compound; space group; system; method; remark; result
rupture of the Ga–O linkage of Ga(OH)₂(H₂O)–OSi(OH)₃ (a molecular model of gallium silicate) on reaction with HF in water; -; 3 additional explicit waters, etchant concentration 1 mol/L, via initial coordination of the entering group to the metal; r²SCAN-D4/SMD//B3LYP-D4; "this method missed its lab check; includes the metal's uptake of water; the metal may hold too few waters; forms with a further bridge, which can be much lower, were left out"; "Gibbs energy of the reactant complex relative to the separated reactants (25 °C) -21.6 kJ/mol; Gibbs energy of the first transition state relative to the separated reactants (Ga-F forms, 25 °C) 2.1 kJ/mol; Gibbs energy of the first intermediate relative to the separated reactants (with the bond whole and a new group other than water on the metal, 25 °C) -37.7 kJ/mol; Gibbs energy of the second transition state relative to the separated reactants (H transfer, 25 °C) -19.0 kJ/mol; Gibbs energy of the second intermediate relative to the separated reactants (with the bond whole and a new group other than water on the metal, 25 °C) -23.2 kJ/mol; Gibbs energy of the third transition state relative to the separated reactants (Ga-O breaks, 25 °C) -7.0 kJ/mol"
hydroxylated α-Al2O3(0001), with 15.3 bridging OH per nm²; -; "band of the O-H stretch of OH bonded to two Al (the higher in wavenumber of 2 such; 2 modes per cell) at the reacting site before the step O-H* + Ru(EtCp)2 → O-Ru(EtCp)* + EtCpH, 1.4 nm² cell"; GGA-PBEsol; such values missed their lab check in r2SCAN+rVV10; harmonic wavenumber (intensity-weighted mean) 3757 cm-1
AlN with dual cation substitution by Zn (16.7%) and Zr (16.7%) in the layered-hexagonal (h-BN-type) phase, layers held planar; -; on a wurtzite-phase (0001) template at -1% epitaxial strain, single quasirandom Al₃₂Zn₈Zr₈N₄₈ supercell; GGA-PBEsol; not checked against measurements; energy relative to the wurtzite film 339.5 meV per formula unit
Ga_Si near the SiO₂/GaN polar-face interfaces; -; 5.9 Å deep in a-SiO₂ on Ga-face GaN (0001), interface 1, 4 O neighbours; HSE; one site in one model; "net spin moment (charge state 0) 1 μB; length of the Ga atom's shortest bond, to O (charge state 0) 1.749 Å; intrinsic atomic orbital (IAO) charge of the Ga atom (charge state 0) 1.27 e; largest Hirshfeld spin of one atom, on O (charge state 0) 0.64 μB"
wurtzite beryllia; -; point defect Nᵢ, in the energetically most favorable arrangement on its migration route; r²SCAN; not checked against measurements; "lowest principal value of the elastic dipole (positive if it expands the crystal) (charge -3, Fermi level at the valence band top) 23.8 eV; middle principal value of the elastic dipole (positive if it expands the crystal) (charge -3, Fermi level at the valence band top) 34.4 eV; highest principal value of the elastic dipole (positive if it expands the crystal) (charge -3, Fermi level at the valence band top) 42.7 eV"
substitutional C on an O site near the amorphous HfO₂/amorphous In₂O₃ interface; -; a-In₂O₃ side of interface 1, d = 6.4 Å; HISS; "one site in one model; a metastable level in HSE06; includes a wider rearrangement of the stack; an unsure charge correction; the same calculation in HSE06 missed its lab check"; transition level above valence band of amorphous In2O3 (+5/+4) 1.66 eV
OH⁻-induced Si–Si cleavage of SiH₂(SiH₃)-SiH₃ in water (cluster model for Si); -; explicit solvation by 2 further H2O, 1 mol dm⁻³ etchant, by an associative mechanism; r²SCAN-D4/SMD//B3LYP-D4; this method missed its lab check; Gibbs energy of the product complex relative to the separated reactants (25 °C) -69.1 kJ/mol
CH3CH(CH3)NH2 adsorbed on Co/Si-terminated CoSi2(110); -; -; detailed balance with unit sticking on rev-vdW-DF2; this method missed its lab check on binding energies; "log10 of the desorption rate constant in s⁻¹ (200 °C) 4.4; log10 of the desorption rate constant in s⁻¹ (300 °C) 6.5; log10 of the desorption rate constant in s⁻¹ (400 °C) 8.0"
SiO₂(101) (α-cristobalite, single SiOH: 4.9 nm⁻²); -; "C atom (in C8H12Ir; bonded to H, 2 C and Ir; one of 4 alike) of the adsorbed product of the step O-H* + Ir(EtCp)(cod) → O-Ir(cod)* + EtCpH (cod = 1,5-cyclooctadiene), 0.61 nm⁻² coverage"; r²SCAN ΔSCF on r²SCAN+rVV10 geometries; "not checked against measurements; the product may have lower forms"; "core-level C 1s binding-energy shift (relative to C bonded to H, 2 C and Ir in gaseous Ir(EtCp)(cod), C-C 1.42 to 1.44 Å, C-Ir 2.28 Å) -0.02 eV; initial-state part of the C 1s shift (relative to C bonded to H, 2 C and Ir in gaseous Ir(EtCp)(cod), C-C 1.42 to 1.44 Å, C-Ir 2.28 Å) 0.30 eV; final-state (screening) part of the C 1s shift (relative to C bonded to H, 2 C and Ir in gaseous Ir(EtCp)(cod), C-C 1.42 to 1.44 Å, C-Ir 2.28 Å) -0.32 eV"
a shorted capacitor of polar (Pca21) HfO2 (111) between Ru(0001) electrodes; -; 6 cation planes thick, hcp Ru strained to fit the film, abrupt single-domain model, polarization counted from cubic fluorite, with 1/2 O removed for each outermost cation at its top interface, at the top electrode; RPBE on r²SCAN+rVV10 geometries; "the same calculation in r2SCAN+rVV10 missed its lab check; includes any change in the interface's bonding"; change in the electron barrier on polarization switching (pointing away from the electrode minus toward it) 0.08 eV
bare wurtzite ZnO(10-10); -; "surface Zn atom (bonded to 3 O, and to Cl of the adsorbate; level with the adsorbate-free surface's top heavy atom) beside reacted SiMe3Cl (split into C3H9Si (on O) and Cl (on Zn)), coverage 0.75 per nm²"; r²SCAN on r²SCAN+rVV10 geometries; other products may be lower; "Bader charge of Zn (ground state) 1.25 e; Bader charge of Zn (with the core hole, counting its charge) 1.82 e"
wurtzite AlN; P63mc; Cr on Al's site, charge -1, spin 2, about C3v symmetry, nucleus: Cr with 4 N at 2.03 to 2.07 Å, part of the defect and with the most spin; DD-PBE0 on HSE06 geometries; -; net spin on the atom (in its Voronoi cell) 3.570 electrons
supported Ni_2 cluster on bare RuO₂(110); -; -; GGA-PBEsol; "the slab's magnetism may be an artefact; the same calculation in r2SCAN+rVV10 missed its lab check; reactions weren't searched for, so a lower one may exist"; energy of a form that breaks surface bonds, relative to the lowest intact form -0.46 eV
clean 2×1 Si(001) with all top-layer sites occupied by arsenic; -; neutral Sb atom on Si's site, in-plane supercell area 2.36 nm²; rev-vdW-DF2//r²SCAN+rVV10; "r2SCAN+rVV10 missed its lab check; includes a rearrangement of the surface"; segregation energy from the ninth atomic layer to the third atomic layer (under a dimer row) (negative if favourable) 0.20 eV
H-covered Ge(111) with one adatom bound to each topmost Ge; -; etch step (*Ge)SiH2(OH) + H2O(g) → *GeH + SiH2(OH)2(g) (H2O breaking the last Si-Ge back bond), A_cell = 1.25 nm²; r²SCAN+rVV10; -; "change in the cell's outward dipole (at the transition state, from the surface before the step) 0.47 e Å; Hirshfeld charge of the reacting Ge atom (at the transition state) -0.08 e; Hirshfeld charge of the reacting Si atom (at the transition state) 0.41 e; Hirshfeld charge of the reacting O atom (at the transition state) -0.11 e; Hirshfeld charge of the reacting H atom (at the transition state) 0.13 e; change in the cell's outward dipole (after the step, with any gaseous product gone, from the surface before the step) 0.11 e Å"
hydroxylated m-ZrO₂(1̄11) at a bridging OH coverage of 4.5 nm⁻²; -; C atom (bonded to 3 H and C) of intact adsorbed BuOH, 0.75 nm⁻² coverage; PBEsol ΔSCF on r²SCAN+rVV10 geometries; "its lab check passed, but had no case like this; a bond of the surface opens"; core-level C 1s binding energy (from the vacuum level of the adsorbate-free surface, calibrated to one measured line) 289.73 eV
bare Ru(0001); -; "band of the C-H stretch of CH3 bonded to Si (the higher in wavenumber of 2 such; one mode per cell) at the reacting site after the step SiMe3* → SiMe2* + Me* (earlier: SiMe3(NMe2) dissociates at its bond to NMe2), 1.0 nm² cell"; rev-vdW-DF2; "not checked against measurements; the product may have lower forms"; infrared intensity (per cell, field normal to the surface) 2.9 km/mol
monoclinic hafnium dioxide; P2₁/c; (In_Hf + In_Hf) complex, charge -1, spin 1/2, about C1 symmetry, nucleus: Hf with 7 O at 2.04 to 2.27 Å, 4.78 Å from the atom with the most spin; r²SCAN on HSE06 geometries; "this charge is never the stable one; the isotropic part lacks core polarization"; "isotropic ¹⁷⁷Hf hyperfine coupling a 1.75 MHz; axial ¹⁷⁷Hf hyperfine coupling b (A∥ = a + 2b) 0.86 MHz"
4H-carborundum; P6₃mc; (Ga_Si + B_Si) complex, 4H polytype, charge -1, spin 1/2, on the hexagonal site of Si and the hexagonal site of Si, about C1 symmetry, nucleus: C with 1 B at 1.67 Å, 2 Si at 1.89 Å and 1 Ga at 2.15 Å, with the most spin; HSE; -; "principal ¹³C hyperfine value (smallest in size) -0.65 MHz; principal ¹³C hyperfine value (middle in size) -0.93 MHz; principal ¹³C hyperfine value (largest in size) 111 MHz; core-polarization part of the isotropic ¹³C hyperfine coupling -43.1 MHz"
non-crystalline In-Ga oxide of metal composition In:Ga = 2:1; -; O atom (bonded to 1 In and 2 Ga at 1.84 to 2.18 Å), pristine, quenched model 8; HSE06 on r²SCAN geometries; "such values missed their lab check; a learned potential made the glass"; quadrupole coupling C_Q of ¹⁷O -3.96 MHz
bare Ir(111); -; band of the Ir-H stretch of IrH bonded to 9 Ir (one mode per cell) at the reacting site before the step Et* + H* → C2H6 (earlier: C2H6 dissociates at a bond to H), 1.0 nm² cell; r²SCAN+rVV10; not checked against measurements; infrared intensity (per cell, field normal to the surface) 0.9 km/mol
orthorhombic (Pca2_1) HfO₂(001) ferroelectric capacitor with Ti-terminated TiN(111) electrodes at zero bias; -; 8 cation planes thick, rock-salt TiN strained to fit the film, abrupt single-domain model, polarization counted from cubic fluorite, with 1/2 O added and 1/2 H added for each outermost cation at its top interface, polarized away from the top interface; TASK on r²SCAN+rVV10 geometries; not checked against measurements; out-of-plane electric field in the film (negative if it opposes the polarization) 0.7 MV/cm
reaction NiCl2* + H* → NiCl* + HCl* on Ni-terminated δ-Ni2Si(100) (axes b < a < c) precovered with 11.5 H per nm²; -; slab cell with a surface area of 1.05 nm²; harmonic transition-state theory on optB88-vdW//rev-vdW-DF2; "the same calculation in rev-vdW-DF2 missed its lab check on clean surfaces' barriers; the layer rearranges into a higher form than its reference, and a lower one may exist; the path's real top is probably higher; only an estimate, as no saddle converged"; "log10 of the forward rate constant in s⁻¹ (200 °C, per site at unit coverages) 7.8; log10 of the forward rate constant in s⁻¹ (300 °C, per site at unit coverages) 8.7; log10 of the forward rate constant in s⁻¹ (400 °C, per site at unit coverages) 9.3"
perovskite SrHfO3 with 1 Na for Sr and 1 F for O in 8 formula units; -; lowest arrangement found, stress-free, space group Pm, pseudocubic axes a ≤ b ≤ c, single domain at 0 K and fixed strain; GGA-PBEsol; the same calculation in r2SCAN+rVV10 missed its lab check; "lowest principal static permittivity 25.7; middle principal static permittivity 28.7; highest principal static permittivity 31.3"
reaction Co(acac)3(g) + 1/2 Si2H6(g) → CoSi(s) + 9/2 C2H4(g) + 6 CO(g) + 3 H2(g); -; acac: acetylacetonate; RPBE//rev-vdW-DF2; this method missed its lab check, putting depositions too far uphill; "electronic reaction energy 6.92 eV; reaction free energy with each gas at 1 bar (200 °C) -2.96 eV; reaction free energy with each gas at 1 bar (300 °C) -4.77 eV; reaction free energy with each gas at 1 bar (400 °C) -6.57 eV"
borosilicate glass with four B to 15 Si (modelled as Si30B8O72); -; one H2O molecule, at one cell's lowest site, centred 2.06 Å from the nearest atom of the undisturbed glass, closest contact O to B 1.70 Å; PBE0-D3(BJ) on r²SCAN+rVV10 geometries; "not checked against measurements; the glass is a bond-switching model"; solution energy (from the free gas, negative if bound) -0.52 eV
gaseous Mo((CH3)3CNH)I3; -; -; ωB97M-V//ωB97X-D3(BJ); -; ground-state spin multiplicity 3
Ta₄N₃; I4/mmm; beryllium interstitial migration, ordered-vacancy NaCl-type structure; r²SCAN; "not checked against measurements; the ideal crystal is unstable in this method; a lower path may be missing"; "migration barrier (within the (001) plane) 4.28 eV; upper bound on the migration barrier (in all three dimensions) 4.73 eV; solution energy at the highest saddle (against bulk Be) 5.61 eV"
thermal ALD of W on W(110) from WCl6, then (CH3)3CNH2; -; doses: 10 Pa for 2 s then 100 Pa for 10 s, with 5 s purges; a mean-field microkinetic model on RPBE//rev-vdW-DF2 (worse than guessing on published processes); "this model missed its lab check; no growth of W; that may be false, as this functional puts deposition too far uphill"; net W growth per cycle (300 °C) 0.00 atoms/nm²
wurtzite GaN; P63mc; interstitial Rh, charge +1, spin 1, about C3v symmetry, nucleus: N with 4 Ga at 1.94 to 2.05 Å and 1 Rh at 2.42 Å, 2.42 Å from the atom with the most spin, mean of 3 alike; HSE; -; "principal ¹⁴N hyperfine value (smallest in size) 16.4 MHz; principal ¹⁴N hyperfine value (middle in size) 16.4 MHz; principal ¹⁴N hyperfine value (largest in size) 23.5 MHz; core-polarization part of the isotropic ¹⁴N hyperfine coupling -1.93 MHz"
O at the site of a nitrogen dangling bond with three Ga neighbours, near the interface of an Al₂O₃ on GaN(0001) stack; -; depth 1.3 Å in the GaN, N-polar (0001̄) face against Al₂O₃, interface 2; HISS; "one site in one model; not checked against measurements"; passivation reaction energy (negative if exothermic) exchanging atoms with O2 molecules and N2 molecules (Fermi level at mid-gap of GaN) -4.36 eV
Er(iPr-guan)3 crystal; -; molecular crystal, sp. gr. P1̄, Z(primitive) = 2; rev-vdW-DF2; this method missed its lab check on differences between like compounds; change in zero-point energy on sublimation -4.2 kJ/mol